DFT results

Compound & System & Functional & Remark & Ru 3d5/2 binding energy (referenced to the Fermi level, calibrated to one measured line) [eV] & Binding energy offset of the ruthenium 3d5/2 photoemission peak from the substrate's own peak [eV] & ΔBE_initial(Ru 3d5/2) vs. substrate peak [eV] & Final-state component of the Ru 3d5/2 CLS (referenced to the substrate line) [eV] \\
\hline
pristine Ru(0001) & surface Ru atom (bonded to 9 Ru, and to Cl and Ta of the adsorbate; 0.1 Å above the adsorbate-free surface's top heavy atom; one of 2 alike) beside intact adsorbed TaCl5, at a coverage of 0.99/nm² & r²SCAN ΔSCF on r²SCAN+rVV10 geometries & its lab check passed, but had no case like this & 279.75 & -0.24 & -0.22 & -0.02 \\